Computed values

We ran HSE12s+SOC on BaScSb (P4/nmm) and found that its calculated band gap is 0.00 eV.